Simulation summary

| Formula | Space group | Case | Theory | Remark | Result |
|---|---|---|---|---|---|
| the gas-phase reaction In(OAc)3 → In(OAc)2 + OAc | - | - | ωB97M(2)//PBE0-D3(BJ) | not checked against measurements | bond dissociation enthalpy at 298 K 410.8 kJ mol⁻¹ |
| CF2 adsorbed on H-terminated Si(100)-(2×1) with one H per dimer atom | - | coverage 0.85 per nm², reacted: CHF2 (with H from the surface, on Si) | RPBE-D3//r2SCAN+rVV10 | not checked against measurements; other products may be lower | reactive adsorption energy relative to the gas-phase molecule (negative = exothermic) -2.46 eV |
| the gas-phase dissociative electron attachment e⁻ + SiCl(OMe) → SiCl + OCH3⁻ | - | - | CCSD(T)//ωB97X-D3(BJ) | not checked against measurements | thermochemical reaction threshold ΔE(0 K) 3.30 eV |
| reaction Pt(acac)* → Pt* + acac* on Si-terminated PtSi(011) (axes b < a < c) | - | acac: acetylacetonate | RPBE//rev-vdW-DF2 | this method puts whole depositions too far uphill | surface reaction energy ΔE, each adsorbate in its own cell 0.25 eV |
| gas-phase reaction Sn(NMe2)4 + NH3 → Sn(NH2)(NMe2)3 + HNMe2 | - | - | ωB97M(2)//PBE0-D3(BJ) | not checked against measurements; the barrier from the reactants' complex may be much higher | apparent enthalpy barrier of the single step at 298 K, relative to infinitely separated reactants 38.1 kJ mol⁻¹ |
| cobalt monosilicide (CoSi) | P213 | Ru_Co | DFT-r2SCAN | not checked against measurements | relative formation energy of Ru (most stable site = 0) under extreme Co-rich conditions, at which a native defect forms at no energy cost 0.00 eV; relative formation energy of Ru (most stable site = 0) under extreme Si-rich conditions, at which a native defect forms at no energy cost 0.00 eV; ΔEf relative to the most stable Ru site (midpoint chemical potentials) 0.00 eV |
| pair of neutral S and Au atoms in vacuum | - | lowest electronic state found, the interaction energy over the bare nuclei's repulsion | scalar-relativistic r2SCAN | not checked against measurements | interatomic screening function at 0.7 Å separation 0.0227; interatomic screening function at 0.8 Å separation 0.0157; interatomic screening function at 0.9 Å separation 0.0107; interatomic screening function at 1 Å separation 0.00731; interatomic screening function at 1.1 Å separation 0.00497; interatomic screening function at 1.2 Å separation 0.00335 |
| gaseous Rh(CO)(PH3) | - | name: carbonyl(phosphine)rhodium | ωB97M-V without VV10//ωB97X-D3(BJ) | not checked against measurements | orientationally averaged static electronic polarizability 13.2 Å3 |
| gaseous Ta(NEt)H3⁺ | - | doublet, cation of: (ethylimido)trihydridotantalum | ωB97X-D3(BJ) | - | Ta–N interatomic distance 1.847 Å; center-to-ligand Ta-H separation 1.741 Å; smallest ∠(H–Ta–H) 112 °; largest H–Ta–H bond angle 116 °; smallest H–Ta–N valence angle 99 °; widest H–Ta–N angle 109 ° |
| Al3YN4 | Cm | Ru_Y, an ordered alloy | r2SCAN with HSE06 band edges | a charge may not be stable; the carriers may be the host's own | q_max (stable charge states) 3 e |
| RhCl2* → RhCl* + Cl* on Rh(111) precovered with 15.9 Si/nm² | - | 1.01 nm² cell | rev-vdW-DF2 | this method puts whole depositions too far uphill; a bond is so stretched that an adsorbate may be little more than its pieces | surface reaction energy ΔE, each adsorbate in its own cell 0.02 eV |
| V_O near the interface of SiO2 on Si0.75Ge0.25(001), Si0.75Ge0.25 lattice-matched in plane to Si | - | 0.1 Å into the amorphous SiO2 from interface 1, total charge 0, reaction: Si-Si + H2 → Si-H + H-Si | r2SCAN + transition-state theory with a kT/h prefactor | one path at one site in one model; not checked against measurements | log10 of the ZPE-corrected forward rate constant in s⁻¹ at 125 °C -14.2; log10 of the ZPE-corrected forward rate constant in s⁻¹ at 400 °C -2.9; log10 kr (s⁻¹, ZPE-corrected, T = 125 °C) -19.9; log10 kr (s⁻¹, ZPE-corrected, T = 400 °C) -6.3 |
| pair of neutral Zr and Re atoms in vacuum | - | lowest electronic state found, positive if the Re end is positive | scalar-relativistic r2SCAN | - | dipole moment at a separation of 0.35 Å -1.63 D; dipole moment at a separation of 0.4 Å -3.05 D; dipole moment at a separation of 0.45 Å -3.91 D; dipole moment at a separation of 0.5 Å -1.00 D; dipole moment at a separation of 0.6 Å -2.71 D; dipole moment at a separation of 0.7 Å -4.92 D |
| O(2×2)/Ru(0001) surface with hcp-site O at 1/4 ML coverage | - | Mo atom (in ClMoO2; bonded to 2 O and Cl, and to O of the surface) of the adsorbed product of the step MoO2Cl2 → MoO2Cl* + Cl*, coverage 0.99 per nm² | r2SCAN+rVV10 | the product may have lower forms | minimum bond distance r_min(Mo–O) 1.69 Å; Mo-O bond length (max) 1.77 Å; Mo-Cl bond distance 2.38 Å; Mo–O(surf) bond length 1.92 Å; vertical offset Δz from the highest non-H atom of the pre-adsorption surface 1.3 Å |
| dissociation of adsorbed SiCH3 into adsorbed CH3 and Si on Ir(111) | - | - | harmonic transition-state theory on rev-vdW-DF2 | this method missed its lab check on barriers | log10 k_fwd (s⁻¹) at 200 °C -2.6; log10 k_fwd (s⁻¹) at 300 °C 0.0; log10 k_fwd (s⁻¹) at 400 °C 1.9; log10 of the reverse reaction rate per site in s⁻¹ at unit coverages and 300 °C 6.2 |
| gaseous Ir(PF3)3⁺ | - | singlet, cation of: tris(trifluorophosphine)iridium | ωB97X-D3(BJ) | - | Hirshfeld charge on Ir 0.02 e; least positive Hirshfeld charge on one trifluorophosphine ligand 0.32 e; most positive Hirshfeld charge on one trifluorophosphine ligand 0.33 e |
| amorphous Ga-Zn oxide (Ga:Zn = 5:1) | - | H atom (neighbours Ga at 1.55 Å (which has 3 O), Zn at 1.98 Å (3 O); nearest O at 2.44 and 2.56 Å; H at 2.29 Å) at an O vacancy holding two H (charge 0; as two H on metals; the missing O was bonded to 2 Ga and 2 Zn; nearest metals Zn at 1.8 Å, Ga at 2.0 Å, Ga at 2.1 Å, Zn at 2.3 Å and Ga at 3.3 Å) | LAK on r2SCAN geometries | such values missed their lab check, which had only other elements; a learned potential made the glass | ²H quadrupole coupling C_Q (eQV_zz/h) 0.091 MHz; quadrupole asymmetry parameter η 0.07 |
| Al(100) without adsorbates | - | recoil ejection of Al from the surface, kick along the outward normal to the Al atom, which has 8 Al-Al bonds to the surface and is outermost, 1.27 nm² cell at 0 K, one trajectory after a recoil of 4.473 eV | r2SCAN molecular dynamics | - | perpendicular kinetic energy E⊥ of Al at 83.69 fs 1.02 eV; perpendicular kinetic energy E⊥ of Al at 105.64 fs 0.63 eV |
| splitting of chemisorbed Mo(CH2CCH2) into a molybdenum adatom and adsorbed CH2CCH2 on Mo(321) | - | - | harmonic transition-state theory on RPBE//rev-vdW-DF2 | - | log10 k_fwd (s⁻¹) at 200 °C 4.8; log10 k_fwd (s⁻¹) at 300 °C 6.1; log10 k_fwd (s⁻¹) at 400 °C 7.1; log10 of the reverse reaction rate per site in s⁻¹ at unit coverages and 300 °C 7.3 |
| a-SiO2 with 4.1 F atoms/nm² | - | etch step (*O)2SiF2 + HF(g) → (*O)SiF3 + *OH (HF breaking the Si-O back bond), at the Si that starts bonded to F at 1.56, F at 1.58, O at 1.60 and O at 1.61 Å, whose 1.61 Å bond breaks, 1.45 nm² cell | transition-state theory on rev-vdW-DF2//r2SCAN+rVV10 | r2SCAN+rVV10 missed its lab check on barriers; one patch of a glass that a learned potential made; one site of one small amorphous model; the surface is metastable, as it has a lower form | log base 10 of the number of barrier crossings per second per open site from the gas at 25 °C and 1 Torr -9.2; log base 10 of the number of barrier crossings per second per open site from the gas at 250 °C and 1 Torr -4.3; log base 10 of the number of barrier crossings per second per open site from the gas at 600 °C and 1 Torr -1.6; log10 of the rate constant in s⁻¹ for passage from the adsorbed state through the TS at 25 °C -2.8; log10 of the rate constant in s⁻¹ for passage from the adsorbed state through the TS at 250 °C 3.5 |
| germanium (Ge) | - | Bi_Ge–V_Ge complex, net spin 1 μB at charge 0 and 2 μB at charge -1 | HISS | the spin is unsure; from an extrapolated curve; such barriers missed their lab check, and real ones can be far lower | classical barrier to electron trapping by the defect in charge state 0, from configuration-coordinate curves 0.64 eV; classical hole capture barrier at charge -1 from the configuration coordinate diagram 0.16 eV |
| beta-Ga2O3 | C2/m | Zn on Ga's site, tetrahedral Ga site, charge -1, no free-carrier scattering, averaged over directions | PBEsol (partly with r2SCAN force constants) + T-matrix and Boltzmann transport | the same calculation in r2SCAN missed its lab check on dopants that give free carriers; the defect's scattering is probably a little low | number density of defects degrading the 300 K lattice thermal conductivity by 10% 2.2e+20 cm⁻³ |
| amorphous porous organosilicate (SiCOH) with a 2:3 molar ratio of methyl groups to silicon (Si27C18O45H54 structural model) | - | one HCl molecule | r2SCAN+rVV10 | not checked against measurements; the glass is a bond-switching model | energy of solution at the energetically preferred site (w.r.t. the free gas, negative means bound, median of 5 model cells) -0.43 eV; median solution energy over 5 cells with zero-point correction (most favourable site in each, relative to the free gas, negative if bound) -0.38 eV |
| SiOH(ads) on the mixed Mo–Si termination of tetragonal MoSi2(110) | - | - | rev-vdW-DF2 | - | net charge of the adsorbed species by Bader analysis -0.22 e; work-function difference between the surface with and without the adsorbate, one adsorbate per 1.25 nm² 0.00 eV; maximum harmonic vibrational wavenumber of the adsorbate 3698 1/cm |